## ordered Ga1.75Al0.25O3(001) slab [No. 2], terminated by O over 2 Ga, O and 2 O
r2SCAN meta-GGA results
surface formation energy: 1.71 J m-2

## monoclinic HfO2 [P21/c], C on O's site next to Ta on Hf's site
r2SCAN meta-GGA results
remark: C_O–Ta_Hf(+7) may not be converged
metastable transition level (6+/7+) above E_v: 1.12 eV

## ordered Ga0.2Al0.8P [No. 44], magnesium substitutional on gallium
HSE06 hybrid DFT results
remark: further charges may be stable
acceptor level (-/0) above E_v: 0.14 eV
acceptor level (-/0) below E_c: 2.13 eV

## wurtzite aluminum nitride, beryllium substitutional on aluminum adjacent to a boron substitutional on aluminum
HSE06 hybrid DFT results
E_bind (E_F = E_v + E_g/2, > 0 is attractive): -0.01 eV
E_bind (n-type limit, E_F = E_c, > 0 is attractive): -0.01 eV
E_bind (neutral defects, > 0 is attractive): 0.49 eV